First-principles data

r2SCAN+rVV10 gives a free-standing (001)-cut membrane of rutile-structured TiO2 (P42/mnm) comprising 10 cationic layers ((2×2) surface cell of 84 Å², 8 HF adsorbed per side) (remark: not checked against measurements; sensitive to the arrangement of H) a magnitude of the vacuum potential step across the slab of 0.03 eV and an ionisation energy minus that of the adsorbate-free film (taken from the bulk valence band edge, mean of both sides) of 1.71 eV. r2SCAN on r2SCAN+rVV10 geometries predicts that a free-standing (100) film of 6 cation layers cut from antipolar orthorhombic (Pbca) Hf0.5Zr0.5O2 (indexed on a 10.0 × 5.2 × 5.1 Å cell, Hf and Zr in alternate planes, with 2 HF taken up on each face per 27 Å² cell) (remark: not checked against measurements; sensitive to the arrangement of H) has a magnitude of the vacuum potential step across the slab of 0.00 eV.